Calculated properties

Formula & Symmetry & Method & Minimum optical phonon frequency ω_min at the Γ point (imaginary modes negative) [cm^-1] \\
\hline
Mn2CoNiP2 & P21/m & PET-OMat-S (machine-learned potential) & 139.0 \\
IrPtO4 & Cmmm & GGA-PBE & -159.2 \\